r²SCAN predicts that the H-decorated V_O near the interface between the (001) face of monoclinic HfO2 and amorphous SiO2 (0.8 Å into the monoclinic HfO2 from interface 2) (remark: one site in one model; the passivant doesn't stay bonded at the defect; includes a wider rearrangement of the stack; its depth differs with its charge; the same calculation in HSE06 missed its lab check) has an ε(+3/+1) − E_VBM (monoclinic HfO2) of 2.21 eV.